DFT results

- ordered Mg₀.₄Zn₀.₆S₀.₂Te₀.₈ (112̄0) [R3m, No. 160], film thickness 4.3 Å: PBEsol E_surf 0.3 J/m2
- ordered Sn₀.₆₂₅Ge₀.₃₇₅O [Pmm2, No. 25]: GW (G0W0@r2SCAN) calculated lowest direct band-gap energy E_dir 0.609 eV